Computed values

Task: estimate the DFT-HSE06 result for Ga,Sc-codoped polar orthorhombic (Pca2_1) Hf0.5Zr0.5O2 with Ga on 3.12% and Sc on 3.12% of the cation sites and compensating vacancies on 1.56% of the O sites (zero stress, single Hf15Zr15GaScO63 SQS, single domain, axis 1 ∥ long axis, axis 3 ∥ P (fluorite reference)) (remark: not checked against measurements).
Answer: piezoelectric coefficient e33 -1.14 C/m2, piezoelectric coefficient e31 -1.75 C/m2, piezoelectric coefficient e32 -1.43 C/m2, piezoelectric coefficient e15 -0.27 C/m2 and piezoelectric coefficient e24 0.63 C/m2